First-principles data

| Crystal | System | Theory | Remark | Result |
|---|---|---|---|---|
| monoclinic hafnium(IV) oxide | substitutional tin impurity at the hafnium site (SnHf), total magnetic moment 1 μB for q = +1 and 0 μB for q = 0 | DD-r²SCAN | - | mass-weighted lattice relaxation ΔQ between the +1 and 0 charge states 3.31 amu^½ Å; largest shift in atomic position between the relaxed +1 and 0 charge states 0.17 Å |
| hydroxylated β-Ga$_2$O$_3$ substrate, (010) face, OH site density 5.8 nm^-2 (terminal) and 5.8 nm^-2 (bridging) | reaction O-H* + SnMe4 → O-SnMe3* + CH4 (first ligand exchange), 1.37 nm² simulation cell | HSE06-D3(BJ)//r²SCAN+rVV10 | r2SCAN+rVV10 missed its lab check on barriers | activation barrier relative to the adsorbed state 1.47 eV; apparent activation energy (TS relative to the separated reactants) 0.83 eV; backward barrier from the adsorbed products 2.08 eV; overall energy barrier including desorption (largest rise from any state to a later one) 1.47 eV |
| fully strained (unrelaxed in-plane) epitaxial Rh layer on Ag(110) | - | RPBE | the same calculation in r2SCAN+rVV10 missed its lab check on wetting | energy per atom to add ML 1, referenced to strain-free bulk metal (negative if wetting) 1.48 eV; layer-resolved formation energy per atom, ML 2, relative to unstrained bulk metal 0.19 eV; layer-resolved formation energy per atom, ML 3, relative to unstrained bulk metal 0.40 eV; γ(1 ML/substrate) − γ(bare substrate), with μ$_{metal}$ = E$_{bulk}$ 1.89 J/m2; mean adatom binding energy in the first ML, gas-phase atom reference (positive = bound) 3.51 eV; first-monolayer subsurface energy relative to the surface overlayer, per atom (negative if burial is favoured) -0.49 eV |
| the gas-phase ion-pair formation e⁻ + Rh(hfac)(CO)2 → Rh(hfac)(CO)⁻ + CO⁺ + e⁻ | hfac: hexafluoroacetylacetonato | PBE0-D3(BJ)//ωB97X-D3(BJ) | not checked against measurements | thermodynamic energy threshold E$_{thr}$ at 0 K 13.95 eV |